{"formula": "Co1 Ga1 O4 Rh1", "sg": "P4₁22", "xc": "r²SCAN+U", "E above hull [meV/atom]": 0.0, "ρ_calc [g/cm³]": 6.53}